Simulation summary

Within PBEsol on HSE06 geometries, the complex formed by a fluorine atom occupying an oxygen lattice site and a zinc vacancy defect in wurtzite ZnO [P6_3mc] (charge 0, spin 1/2, about C1 symmetry, nucleus: Zn with 4 O at 1.93 to 2.01 Å, 2.01 Å from the atom with the most spin) (remark: the isotropic part lacks core polarization) is found to have a ⁶⁷Zn Fermi contact parameter a of -12.7 MHz and a Zn-67 anisotropic HFCC A_dip (A∥ = A_iso + 2A_dip) of 2.46 MHz.